Calculated properties

* the gas-phase dissociative ionization e⁻ + Sn(OtBu)2 → Sn(OtBu)⁺ + OtBu + 2 e⁻: ωB97M-V//ωB97X-D3(BJ) (remark: not checked against measurements) thermochemical threshold energy at 0 K 9.80 eV
* NiAl (Pm-3m), (2 2 -1) surface, unreconstructed, vicinal to (110), second lowest-energy edge termination in PBEsol at midway chemical potentials, whose least coordinated atom is Ni with 7 neighbours, with 0.5 fewer Al atoms per period than the crystal and its terraces would have: LDA on rescaled PBEsol geometries (remark: not checked against measurements) work function 4.9 eV
* Ni2Si (Pnma), silicon atoms randomly occupying nickel lattice sites, defect-to-lattice-site ratio 6.2:100, corresponding to 9% of the nickel positions: LDA on PBEsol geometries density of states at the Fermi level 0.40 states/(eV atom)
* α-cristobalite SiO2(101) with 4.9 single silanols per nm², band of the bend of OH bonded to Si (mixed with the motion of the slab's own bonds; the higher in wavenumber of 2 such; one mode per cell) at the reacting site before the step O-H* + Si(nPr)Cl3 → O-SiCl3* + C3H8, 1.6 nm² cell: GGA-PBEsol (remark: not checked against measurements) infrared intensity (per cell, field normal to the surface) 13 km/mol